Li9Bi2Sb (Immm)
functional: PBEsol
transverse acoustic velocity vT in polycrystalline form: 2.303 km s⁻¹
Debye temperature ΘD from the average sound velocity: 288.8 K

orthorhombic LiCd2InSe2S2 (Fmm2, #42)
functional: r2SCAN
computed direct gap Eg,dir: 1.804 eV